Simulation summary

HSE06 run on RaP₂F₁₂ (space group P1) finished: computed Eg = 9.80 eV
r2SCAN+rVV10 run on Y8CS3 (space group R-3m) finished: magnetic moment = 0.00 μ_B/atom
r2SCAN+U+rVV10 run on MnGe₂I₆ (space group P3̄1m) finished: density-of-states mass of conduction electrons = 1.0 m₀, effective DOS Nc (T = 300 K) = 2.5e+19 cm^-3, CB1–CB2 separation within the CBM spin channel = 0.06 eV, effective mass of holes = 1.2 m₀, valence-band density-of-states effective mass = 5.7 m₀, Nv at room temperature = 3.4e+20 cm^-3
r2SCAN run on AuPt₃Mg₄ (space group R3̄m) finished: shortest Mg–Pt distance = 2.71 Å, shortest Mg–Au distance = 2.76 Å
r2SCAN+U run on Mg₆CuCaO₈ (space group P4/mmm) finished: V/N = 10.0 Å³ per atom
r2SCAN run on Ba2UN3 (space group Cmme) finished: electron effective mass m* = 1.10 m₀
r2SCAN run on BaZn₃C₄O₁₂ (space group R32) finished: 11 component of the elastic stiffness tensor in Voigt notation = 183 GPa, 12 component of the elastic stiffness tensor in Voigt notation = 127 GPa, 13 component of the elastic stiffness tensor in Voigt notation = 77.6 GPa, 33 component of the elastic stiffness tensor in Voigt notation = 116 GPa, 44 component of the elastic stiffness tensor in Voigt notation = 24.5 GPa, 14 component of the elastic stiffness tensor in Voigt notation = 4.9 GPa
r2SCAN run on TlK₃F₄ (space group Amm2) finished: E_form = -2.65 eV per atom
r2SCAN+rVV10 run on CuAgNa₂Cl₄ (space group Pmn2₁) finished: n(Ag 4d) per atom summed over filled states = 9.9, occupied Ag 4d band centre relative to the VBM = -3.11 eV, n(Cu 3d) per atom summed over filled states = 9.8, occupied Cu 3d band centre relative to the VBM = -0.60 eV, n(Cl 3p) per atom summed over filled states = 5.7, occupied Cl 3p band centre relative to the VBM = -4.05 eV
r2SCAN+rVV10 shifted to the HSE06 gap run on KPaP2 (space group R-3m) finished: ordinary refractive index at 589 nm = 4.39, refractive index for 589 nm light polarised parallel to the c-axis = 2.98
r2SCAN run on In₃Zr₄Sc₂ (space group C2/m) finished: n(In 5p) per atom summed over filled states = 2.5, centre of gravity of the occupied In 5p states with respect to the Fermi energy = -2.17 eV
r2SCAN+rVV10 run on BiTlKCs (space group F4̄3m) finished: E_form = -0.38 eV per atom
r2SCAN run on NiNbB₃ (space group Cmcm) finished: smallest boron–boron separation d_min = 1.77 Å, shortest Ni–B distance = 2.05 Å, shortest Nb–B distance = 2.40 Å
r2SCAN+rVV10 run on C₁₄H₃₂N₂O₈P₂ (space group P1̄) finished: E_form = -0.34 eV per atom
r2SCAN run on SrAgAl3 (space group Cmcm) finished: ε″ (interband, 0.5 eV) = 68, ε″ (interband, 0.75 eV) = 45, ε″ (interband, 1 eV) = 31, ε″ (interband, 1.25 eV) = 27, ε″ (interband, 1.5 eV) = 17, ε″ (interband, 2 eV) = 18
r2SCAN+rVV10 run on La₇TlCl₁₂ (space group R3̄) finished: V/N = 30.9 Å³ per atom
r2SCAN run on Pt7InSn2Bi2 (space group I4/mmm) finished: bare conduction-electron plasma energy Ep = 4.95 eV, lowest principal unscreened plasma frequency = 3.31 eV, Q_LSP (−ε′/ε″) at 633 nm = 0.22, solar absorptance of an opaque sample = 34 %, visible light transmittance of a 10 nm film = 19 %, bandwidth of hyperbolic dispersion = 0.00 eV
HSE06 run on NbCu₃TeSe₃ (space group R3m) finished: computed lowest direct bandgap = 2.50 eV, computed band gap in the presence of spin-orbit coupling = 1.82 eV, computed minimum direct band gap with spin-orbit coupling = 2.48 eV
r2SCAN run on InZr₂Sc₈ (space group C2/m) finished: mean Bader basin volume V_Bader of Sc = 17.7 Å^3, mean Bader basin volume V_Bader of Zr = 39.7 Å^3, mean Bader basin volume V_Bader of In = 41.8 Å^3
r2SCAN run on vanadium monophosphide (space group Pnma) finished: ρλ along the worst axis = 42.6 ×10⁻¹⁶ Ω m²
HSE06 run on MoCu₂Te₄ (space group I4̄2m) finished: computed lowest direct bandgap = 0.99 eV, computed band gap in the presence of spin-orbit coupling = 0.70 eV, computed minimum direct band gap with spin-orbit coupling = 0.91 eV
HSE06 run on Tc₂FeKO₈ (space group C2/m) finished: computed Eg = 0.00 eV
r2SCAN run on PtCaSb (space group P6̄m2) finished: DOS(EF) = 0.38 per eV per atom
r2SCAN run on Ga₃Y₁₀Te₃ (space group P6̄2m) finished: n(Te 5s) per atom summed over filled states = 1.6, centre of gravity of the occupied Te 5s states with respect to the Fermi energy = -12.86 eV, n(Te 5p) per atom summed over filled states = 4.3, centre of gravity of the occupied Te 5p states with respect to the Fermi energy = -4.67 eV
r2SCAN run on Ce2Ir2Pb (space group P4/mbm), 193Ir Mössbauer spectrum finished: Ir isomer shift relative to Ir metal = 2.02 mm/s
r2SCAN+rVV10 run on Ga₃TlNa₂I₆ (space group C2/m) finished: n(I 5p) per atom summed over filled states = 5.3, occupied I 5p band centre relative to the VBM = -2.31 eV
r2SCAN run on ZnNi₆P (space group R3̄m) finished: Ni 3d PDOS at EF (states/eV/Ni atom) = 0.83, Zn 3d PDOS at EF (states/eV/Zn atom) = 0.010, P 3p PDOS at EF (states/eV/P atom) = 0.29
r2SCAN run on PtPrF₇ (space group P2₁/c) finished: energy separation ΔE to the next valence band = 0.00 eV
r2SCAN run on GaCoY₂ (space group Amm2) finished: mean Bader basin volume V_Bader of Y = 17.9 Å^3, mean Bader basin volume V_Bader of Co = 26.3 Å^3, mean Bader basin volume V_Bader of Ga = 27.1 Å^3
r2SCAN run on CdCu₂SrF₈ (space group I4̄) finished: E_form = -2.53 eV per atom
r2SCAN run on Ga₁₂CrDy₄ (space group Im3̄m) (remark: metallic, and in good metals electrons carry most of the heat) finished: B/G ratio = 1.59, longitudinal sound velocity vL = 4.29 km/s, transverse sound velocity = 2.51 km/s, average elastic wave velocity vm = 2.78 km/s, Debye temperature θD = 313 K, minimum lattice thermal conductivity = 0.74 W/m·K
r2SCAN run on holmium oxyorthosilicate (space group P2₁/c) finished: EFG Vzz (Si) = 2.92 ×10²¹ V/m², quadrupole asymmetry parameter for silicon = 0.83